crystal, symmetry, case, method, remark, enthalpy of formation [eV per atom]
tetragonal HfPd4Zn5, "P4/mmm, No. 123", -, r2SCAN+SOC, doubtful: it includes the strain energy of another functional's geometry, -0.50
Cd2ZnHg5S6Se2, P1, -, HSE, doubtful: it includes the strain energy of another functional's geometry, -0.43
monoclinic Sr2Pb4Te3Se3, "C2/m, No. 12", -, GGA-PBEsol, -, -0.90
Ag2WSe4, I-42m, "sheet, 1 layer", LDA, doubtful: it includes the strain energy of another functional's geometry, 0.01
orthorhombic Ag2La4HgSn, "Pmmm, No. 47", -, GGA-PBEsol, -, -0.45
monoclinic W2ReS3Se3, "Cm, No. 8", -, LDA, doubtful: it includes the strain energy of another functional's geometry, -0.62
trigonal Na2H6PtO6, "P-3, No. 147", "2D form, 1 ML", vdW-DF-cx, -, -1.14
Ca2Pb4TeSe3S2, Pmm2, -, GGA-PBEsol, -, -0.98
monoclinic Mg3Se2Te, "Cc, No. 9", -, PET-OMat-S (machine-learned potential), -, -1.12
orthorhombic Sr3Cu3Zn8, "Immm, No. 71", -, SevenNet-l3i5 (machine-learned potential), -, -0.19
tetragonal Ca3Y, "P4/nmm, No. 129", -, r2SCAN+SOC, doubtful: it includes the strain energy of another functional's geometry, 0.03
RhPd4Zn5, P4/mmm, -, HSE, doubtful: it includes the strain energy of another functional's geometry, -0.71
orthorhombic Sc3RhGaAl2Sn2, "Amm2, No. 38", -, AM05, doubtful: it includes the strain energy of another functional's geometry, -0.70
rhombohedral Sc2N, "R-3m, No. 166", -, SOGGA, doubtful: it includes the strain energy of another functional's geometry, -1.37
Hf3Te, I-4, -, HSE, -, -0.43
rhombohedral Pt6Zn8Al, "R-3, No. 148", -, optPBE-vdW, doubtful: it includes the strain energy of another functional's geometry, -0.46
tetragonal TiRh2Al3, "P4/mmm, No. 123", -, HSE, doubtful: it includes the strain energy of another functional's geometry, -1.03
monoclinic Mo5Se9Te, "Cm, No. 8", -, MACE-MPA-0+D3(BJ) (machine-learned potential), -, -0.65
monoclinic Mg4Hg6Te5S3Se2, "C2, No. 5", -, MS0, doubtful: it includes the strain energy of another functional's geometry, -0.60
K2TlAgH4, Imm2, -, HSE, -, -0.07
monoclinic Si5Ge3Sn2, "Cm, No. 8", -, r²SCAN, -, 0.07
HfNb2WC4, Cm, -, PET-OMat-S (machine-learned potential), -, -0.49
orthorhombic Ta5Nb4, "Fmmm, No. 69", -, MS-B86bl, doubtful: it includes the strain energy of another functional's geometry, 0.00
InGa2Sb3, C2221, -, r²SCAN, doubtful: it includes the strain energy of another functional's geometry, 0.04